First-principles data

DFT (PBE) run on ordered Mg0.25Zn0.75O in P3m1, trigonal, under biaxial strain of +2.4% in the (0001) plane, other dimensions fixed finished: total energy per atom referenced to zero strain = 11.90 meV per atom, mean in-plane stress σ_∥ (positive = tensile) = 6.331 GPa